Simulation summary

Sn3HgS4 (Cmmm)
functional: r2SCAN meta-GGA
V/N: 23.5 Å3/atom